Computed values

| compound | symmetry | method | result |
|---|---|---|---|
| NbSnSe₂ | P6̄m2 | r2SCAN | Drude plasma energy ħΩ_p 3.74 eV; root mean square (RMS) electron velocity on the Fermi surface 6.52 ×10⁵ m/s; λ × ρ_0 27.6 ×10⁻¹⁶ Ω m²; smallest principal plasma frequency 1.96 eV; largest principal plasma frequency 4.36 eV; ρλ along the most favorable axis 21.2 ×10⁻¹⁶ Ω m² |
| ZnAu₅Cu₆ | Immm | r2SCAN | 450 nm reflectance 52 %; 550 nm reflectance 64 %; 633 nm reflectance 78 %; 650 nm reflectance 81 % |
| MnRh5In4 | P4/mmm | r2SCAN | volume scaling exponent of the magnetic moment 0.27; bulk modulus B 171 GPa |
| Sr₃Ca₂P₃O₁₂F | P1 | r2SCAN | dE_g/dP 64.7 meV/GPa; computed derivative of the band gap with respect to ln V -5.43 eV; computed hydrostatic deformation potential of the lowest direct gap (dE/d ln V) -5.43 eV; bulk modulus B 83.9 GPa |
| Ru₂NiSc₃ | Cmmm | r2SCAN | wavelength of the dip in R(λ) 440 nm; reflectance at the dip minimum 38 % |
| Rh₂SmGe₂ | I4/mmm | r2SCAN | V_zz at the Rh nucleus -2.24 ×10²¹ V/m²; (V_xx − V_yy)/V_zz at the Rh site 0.00; V_zz at the Ge nucleus 4.73 ×10²¹ V/m²; (V_xx − V_yy)/V_zz at the Ge site 0.00; magnitude of the Ge quadrupole coupling constant 22.4 MHz; maximum germanium nuclear quadrupole resonance (NQR) frequency 3.74 MHz |
| Sm₂CeRb₂Se₆ | C2/m | r2SCAN+rVV10 | atomic volume 34 Å³ per atom |
| Bi₂Pd₉Mg | P4/mmm | r2SCAN | atomic volume 17 Å³ per atom |